First-principles data

| compound | system | method | saddle-point distance R(Ge···N) of the bond formed in the reaction [Å] | saddle-point distance R(N···H) of the bond broken in the reaction [Å] | saddle-point distance R(Ge···F) of the bond broken in the reaction [Å] | lower bound on the magnitude of the unstable-mode frequency at the transition state [cm^-1] |
|---|---|---|---|---|---|---|
| β-Si3N4(0001) with 6.0 NH2 and 6.0 NH per nm² | reaction N-H* + GeF4 → N-GeF3* + HF (first ligand exchange), 1.50 nm² cell | r²SCAN+rVV10 | 1.84 | 1.29 | 2.34 | 472 |